formula; system; functional; remark; result
amorphous ZrO2; reaction Zr-O + H2 → Zr-H + H-O of one molecule with one Zr-O bond, at one 2.12 Å bond picked as typical, with the attacked Zr bonded to 7 O, and the leaving O to 3 Zr at angles of 107° and 108° to the bond; r2SCAN+rVV10; "a learned potential made the glass; other bonds change too; the attacked bond doesn't fully break"; "ZPE correction to the barrier measured from the separated reactants (free gas and empty glass) 0.16 eV; ZPE-corrected minus uncorrected reaction energy (both measured from the free gas and the empty glass) 0.27 eV"
amorphous Si2N2O; reaction Si-O + H2 → Si-H + H-O of one molecule with one Si-O bond, at one 1.6 Å bond picked as typical, with the attacked Si bonded to 3 O and 1 N, and the leaving O to 2 Si at an angle of 145° to the bond; r2SCAN+rVV10; "a learned potential made the glass; other bonds change too; the attacked bond doesn't fully break"; ZPE correction to the barrier measured from the separated reactants (free gas and empty glass) 0.16 eV
organosilicate glass (SiCOH) with 25% of the bridging O atoms replaced by CH2 (Si32C16O48H32 supercell); reaction Si-O + HF → Si-F + H-O of one molecule with one Si-O bond, for one 1.62 Å Si–O bond selected for low transition-state energy, attacked Si coordinated by 3 O and 1 C, leaving O by 2 Si, Si–O–Si angle 127°; r2SCAN+rVV10; "the glass is a bond-switching model; the attacked bond doesn't fully break"; "ZPE correction to the barrier measured from the separated reactants (free gas and empty glass) 0.00 eV; ZPE-corrected minus uncorrected reaction energy (both measured from the free gas and the empty glass) 0.10 eV"
a-SiCN:H with 21 at.% H (modeled as Si46N32C26H28); reaction Si-N + H2O → Si-OH + H-N of one molecule with one Si-N bond, at one 1.79 Å bond picked for a low transition state and for a low product, with the attacked Si bonded to 1 H and 3 N, and the leaving N to 3 Si at angles of 89° and 120° to the bond; r2SCAN+rVV10; "the glass is a bond-switching model; this glass's gap and easiest reactions may be those of defects; the highest of 2 saddles"; ZPE correction to the barrier measured from the separated reactants (free gas and empty glass) 0.10 eV
SiO2 glass with six Si atoms per OH group (represented by Si36O75H6); reaction Si-OH + H2O → Si-OH + H2O of one molecule with one Si-OH bond, attack at Si with 4 O nearest neighbors, breaking a typical 1.62 Å bond to O, which has 1 H and 1 Si as neighbors and a bond angle of 118°; r2SCAN+rVV10; "the glass is a bond-switching model; the highest of 2 saddles"; ZPE correction to the barrier measured from the separated reactants (free gas and empty glass) 0.04 eV
a-InGaZnO4 at a surface coverage of 6.9 OH/nm²; reaction O-H* + SiHCl3 → O-SiHCl2* + HCl (first ligand exchange), A_cell = 1.16 nm²; r2SCAN+rVV10; one patch of a glass that a learned potential made; "ZPE correction to the TS energy (relative to separated reactants) 0.02 eV; change in zero-point energy from isolated reactants to isolated products -0.09 eV"
non-crystalline CaMgSi2O6; reaction Si-O + H2O → Si-OH + H-O of one molecule with one Si-O bond, attack at Si with 4 O nearest neighbors, breaking a typical 1.59 Å bond to O, which has 1 Si and 2 Ca neighbors and bond angles of 129° and 130° with that bond; r2SCAN+rVV10; "a learned potential made the glass; other bonds change too; the highest of 2 saddles; the attacked bond doesn't fully break; a higher saddle may lie on the way"; ZPE correction to the barrier measured from the separated reactants (free gas and empty glass) 0.00 eV
adsorbate-free TiN(100); reaction SiMe3(NMe2) → SiMe3* + NMe2* (dissociative adsorption), in-plane supercell area 1.16 nm²; r2SCAN+rVV10; -; "ZPE correction to the transition state energy, referenced to the separated reactants -0.05 eV; zero-point energy correction to the reaction energy from the separated reactants to the product -0.02 eV"
amorphous SiO2 of ordinary density, built by bond switching; reaction Si-O + NH3 → Si-NH2 + H-O of one molecule with one Si-O bond, at one 1.61 Å bond picked as typical, with the attacked Si bonded to 4 O, and the leaving O to 2 Si at an angle of 132° to the bond; r2SCAN+rVV10; "the glass is a bond-switching model; the attacked bond doesn't fully break"; "ZPE correction to the barrier measured from the separated reactants (free gas and empty glass) 0.03 eV; ZPE-corrected minus uncorrected reaction energy (both measured from the free gas and the empty glass) 0.09 eV"
fluorinated wurtzite ZnO(10-10), with 11.9 F per nm²; ligand transfer F* + Zn(C2H5)2 → C2H5* + ZnF(C2H5), which hands C2H5 to a top Zn atom (originally bonded to 4 F and 1 O), 1.34 nm² cell; r2SCAN+rVV10; "other bonds change too; the saddle may be that of another motion; the surface is metastable, as it has a lower form"; ZPE correction to the transition-state energy (vs. separated reactants) 0.00 eV
SiCO glass without hydrogen (carbon content 9 at.%, represented by Si42C10O64); reaction Si-C + H2O → Si-OH + H-C of one molecule with one Si-C bond, at one 1.98 Å bond picked for a low product, with the attacked Si bonded to 3 O and 1 C, and the leaving C to 4 Si at angles of 108°, 108° and 120° to the bond; r2SCAN+rVV10; "the glass is a bond-switching model; the highest of 3 saddles; rough, as the saddle's unstable mode wasn't resolved; a higher saddle may lie on the way"; ZPE correction to the barrier measured from the separated reactants (free gas and empty glass) 0.13 eV
bare monoclinic HfO2(-111); reaction Hf(NEtMe)4 → Hf(NEtMe)3* + NEtMe* (dissociative adsorption), 1.31 nm² cell; r2SCAN+rVV10; "crowded by its periodic images; the saddle covers only a later part of the step"; ZPE correction to the transition state energy, referenced to the separated reactants 0.01 eV
dimer-reconstructed Si(100)-(2×1) surface with each dimer atom capped by one I; etch step (*Si)2(*SiI)SiI + I(g) → (*Si)2SiI2 + *SiI• (I• breaking the Si-Si dimer bond), 1.18 nm² slab cell; r2SCAN+rVV10; "includes the strain of a crowded layer; the saddle may be that of another motion; without the halogen atom's spin-orbit coupling"; ZPE correction to the transition-state energy (vs. separated reactants) 0.00 eV
bare (0001) face of ruthenium; "reaction C4H11OSi* + H2O → SiMe3(OMe) + OH* at a full inhibitor layer of methoxytrimethylsilane (bound by SiMe3(OMe) → SiC4H11O* + ½ H2; 2.5 per nm²), in-plane cell area 1.57 nm²"; r2SCAN+rVV10; some of the layer's molecules broke further as it was packed; ZPE correction to the transition-state energy, relative to the separated reactants -0.04 eV
clean Si(001) 2×1; "reaction AsH3(g) → AsH2* + H* (dissociative adsorption; AsH2 goes to the Ga atom and H to the Si atom) at the two atoms of one dimer (bare Si and bare Ga), in-plane supercell area 2.36 nm²"; r2SCAN+rVV10; -; "ZPE correction to the transition state energy, referenced to the separated reactants -0.06 eV; zero-point energy correction to the reaction energy from the separated reactants to the product 0.04 eV"
otherwise H-covered 4H-SiC(0001); reaction SiCl3CH3(g) → SiCl2CH3* + Cl* (dissociative adsorption) at two neighbouring top atoms (bare Si and bare Si), in-plane supercell area 0.98 nm²; r2SCAN+rVV10; its electronic state is in doubt; "ZPE correction to the transition state energy, referenced to the separated reactants 0.01 eV; zero-point energy correction to the reaction energy from the separated reactants to the product 0.06 eV"